Calculated properties

| compound | space group | system | functional | remark | result |
|---|---|---|---|---|---|
| Sr11CdSn12O24 | No. 38 | - | HSE06+D3 | - | computed E_gap 1.62 eV |
| La2Sn | No. 139 | - | r2SCAN+rVV10 | - | site magnetic moment (max.) 0.11 μ_B; μ0M 0.00 T; absolute DOS spin polarization at EF 0.00 %; FM stabilisation energy against the most favourable competing order -10 meV per magnetic atom |
| W2O5(SO4) | P21/c | - | HSE06+D3 | - | computed E_gap 2.79 eV |
| YAlTe3 | No. 36 | - | HSE06+D3 | - | computed minimum direct energy gap 1.50 eV; computed band-gap energy (incl. SOC) 1.24 eV; calculated density 5.15 g/cm³; energy above the lowest-energy combination of other phases 48 meV per atom |
| Mg18Ni8ZnGaSb8Te12 | No. 6 | (001) slab | r2SCAN | on the second side of (001), next to Ni | H2 dissociation barrier relative to the adsorbed molecule at the r2SCAN level 0.01 eV; transition-state energy ETS for dissociative adsorption of H2 (r²SCAN) -0.48 eV |
| MgAl2Te4 | No. 82 | - | r2SCAN+rVV10 | - | calculated density 4.33 g/cm³; energy above the lowest-energy combination of other phases -19 meV per atom; energy of cohesion 3.45 eV per atom |
| Fe3Ga2 | No. 12 | - | r2SCAN | - | E_f -0.07 eV per atom |
| TlMoO3 | No. 221 | (110) slab | r2SCAN+rVV10 | - | work function 4.91 eV |
| CsSmS2 | P63/mmc | - | r2SCAN+rVV10 | - | volume 29.9 Å^3/atom |
| MnGaGe | No. 129 | (112) slab | r2SCAN | - | work function 4.27 eV |
| In3BO6 | No. 62 | - | r2SCAN | - | calculated density 6.44 g/cm³; energy above the lowest-energy combination of other phases 75 meV per atom; energy of cohesion 5.04 eV per atom |
| Lu15Ti7WO39(OH) | No. 1 | - | r2SCANh | - | volume 13.9 Å^3/atom |
| Cs18Ti4O17 | No. 2 | O_i | r2SCAN | - | Eb of one added O atom 1.23 eV; excess volume of the cell with one added O atom over the pristine cell 11.6 Å3; difference in total cell magnetic moment (with minus without one interstitial O atom) 0.00 μ_B |
| Zr6Hg6C5 | No. 164 | - | r2SCAN | - | net magnetization 0.00 Bohr magnetons per atom |
| Hf2TiSi2 | No. 127 | - | r2SCAN | - | shear elastic modulus 107 GPa; Young's modulus of elasticity 261 GPa |
| KIn2VN4 | P3121 | - | r2SCAN | - | volume 14.9 Å^3/atom |
| AgAu2Sc3O6 | No. 63 | - | HSE06 | - | volume 13.8 Å^3/atom |
| Sc2Hf3Ir3Cu2Sn2Sb3 | No. 160 | - | HSE06 | - | computed E_gap 0.93 eV |
| Hf2Zr2TiC4N | No. 12 | - | r2SCAN | - | calculated density 8.89 g/cm³; energy above the lowest-energy combination of other phases 47 meV per atom; energy of cohesion 7.61 eV per atom; DOS at the Fermi level 0.17 per eV per atom |
| LiCa7Mg16F48 | P1 | - | r2SCAN | - | E_f -3.83 eV per atom |
| norbergite-type Al3BO6 | - | - | HSE06 | - | computed minimum direct energy gap 7.73 eV |
| NaMnFeO4 | No. 59 | - | a learned potential, on a structure that the potential relaxed and DFT didn't | - | volume of the MLFF-optimized structure without DFT optimization 11.64 Å^3/atom; MLIP formation energy (MLIP-relaxed structure, no DFT relaxation) -1.860 eV per atom; MLP-predicted formation energy with respect to competing phases for a structure relaxed by the MLP only, without DFT 32 meV per atom |
| Cs2HfSb2 | No. 72 | - | HSE06 | - | computed E_gap 0.80 eV |
| MnFe3Co4 | No. 166 | - | r2SCAN | - | RMS Fermi velocity vF,rms 8.47 10⁵ m/s; plasma frequency ωp along a 5.07 eV; Drude plasma frequency for E ∥ b 5.07 eV; ħω_p,c 5.46 eV |
| GdSnI8O23Cl | No. 1 | - | HSE06 | - | computed E_gap 3.82 eV |
| YThSi2 | No. 63 | (021) slab | r2SCAN | on (021), next to Th, at a higher saddle than the lowest, with the bond at 1.27 Å | transition-state energy ETS for dissociative adsorption of N2 (r²SCAN) -0.54 eV |
| ScZr2C3 | C2/m | - | r2SCAN | - | E_f -0.79 eV per atom |
| Li2GaAlTe4 | I-4 | (101) surface | r2SCAN+rVV10 | - | specific surface energy 0.46 J m-2 |
| BaCoGaGe2 | No. 107 | (110) slab | r2SCAN | - | specific surface energy 0.77 J m-2 |
| KMg2Al2SbTe4 | C2 | - | derived from HSE06, and from the study of doping limits (r2SCAN+rVV10, against HSE06's band edges) | - | width of the Fermi-level window between the doping limits 0.72 eV |
| Mg3Hf4Co4Cu3Sb7 | No. 44 | - | r2SCAN | - | computed E_gap 0.34 eV |
| V4ZnSb2 | I4/mcm | - | r2SCAN+rVV10 | - | calculated density 6.94 g/cm³; energy above the lowest-energy combination of other phases 62 meV per atom; energy of cohesion 4.05 eV per atom; DOS at the Fermi level 0.07 per eV per atom |